First-principles data

formula	space group	case	theory	remark	step dipole moment per period (positive if it lowers the work function) [D]
Al	Fm-3m, no. 225	non-close-packed step running along [11-2] on the (111) surface, unreconstructed, monatomic step, from vicinal (465), terrace width 14.2 Å	RPBE on rescaled PBEsol geometries	such dipoles came out smaller than the few measured ones	-0.122
Ru	P63/mmc	step along [-12-10] on the (10-10) surface, unreconstructed, terrace ending in a close pair of planes, one layer high, from the vicinal (40-41) surface with terraces 16.9 Å wide, second lowest-energy edge termination in PBEsol, whose least coordinated atom is Ru with 6 neighbours	GGA-PBEsol	such dipoles came out smaller than the few measured ones	0.298
NiAl	Pm-3m, no. 221	step running along the [1-11] direction on the (110) facet, unreconstructed, monatomic step, from vicinal (3 2 -1), terrace width 5.8 Å	RPBE on rescaled PBEsol geometries	such dipoles came out smaller than the few measured ones	0.159
TiN	Fm-3m, no. 225	step running along the [011] direction on the (100) facet, stepped (5 -1 1) surface, terraces 7.4 Å across, non-reconstructed one-layer step, edge termination of second-lowest PBEsol formation energy with chemical potentials halfway between their limits, most undercoordinated atom Ti (3 neighbors), depleted in N by 0.5 atoms per repeat length relative to bulk and terraces	r2SCAN+rVV10 on rescaled PBEsol geometries	run without spin, though a magnetic state lies lower; such dipoles came out smaller than the few measured ones	-0.269
Ta	Im-3m	step along [1-11] on the (110) surface, unreconstructed, one layer high, from the vicinal (5 4 -1) surface with terraces 12.1 Å wide	LDA on rescaled PBEsol geometries	such dipoles came out smaller than the few measured ones	0.320
Mo	Im-3m, no. 229	step running along the [1-10] direction on the (110) facet, unreconstructed, monatomic step, from vicinal (5 5 -2), terrace width 7.8 Å	LDA on rescaled PBEsol geometries	such dipoles came out smaller than the few measured ones	0.401
RuAl	Pm-3m, no. 221	step running along the [1-11] direction on the (110) facet, unreconstructed, monatomic step, from vicinal (3 2 -1), terrace width 6.1 Å	LDA on rescaled PBEsol geometries	such dipoles came out smaller than the few measured ones	0.101
Al3Sc	-	non-close-packed step running along [11-2] on the (111) surface, L12 structure, unreconstructed, one layer high, from the vicinal (243) surface with terraces 8.6 Å wide, lowest-energy edge termination in PBEsol at midway chemical potentials, whose least coordinated atom is Sc with 6 neighbours, with 0.33 more Sc atoms per period than the crystal and its terraces would have	r2SCAN+rVV10 on rescaled PBEsol geometries	such dipoles came out smaller than the few measured ones	1.480
Cu	Fm-3m	step along [010] on the (100) surface, unreconstructed, one layer high, from the vicinal (501) surface with terraces 8.9 Å wide	RPBE on rescaled PBEsol geometries	such dipoles came out smaller than the few measured ones	0.099
NiSi2	-	A-type step on the (111) surface, fluorite structure, unreconstructed, Si-Ni-Si trilayer-terminated terraces, single-layer step, vicinal (335) surface, terrace width 12.1 Å, most stable edge termination in PBEsol at mid-range chemical potentials, lowest-coordinated atom 5-fold Si, stoichiometric	r2SCAN+rVV10 on rescaled PBEsol geometries	such dipoles came out smaller than the few measured ones	-0.331
Rh	Fm-3m, no. 225	densely packed step exposing a triangular microfacet (step B) on the (111) facet, unreconstructed, monatomic step, from vicinal (221), terrace width 7.7 Å	LDA on rescaled PBEsol geometries	such dipoles came out smaller than the few measured ones	0.191
CoSi2	-	densely packed step exposing a triangular microfacet (step B) on the (111) facet, structure: fluorite (C1), reconstruction: none, terrace termination: full Si-Co-Si layer, step height: one layer, vicinal surface: (110), terrace width: 4.3 Å, edge termination: third lowest in PBEsol energy at mid-range μ, least coordinated atom: Co (CN 4), Si deficiency relative to bulk and terraces: 1 per period	r2SCAN+rVV10 on rescaled PBEsol geometries	such dipoles came out smaller than the few measured ones	0.412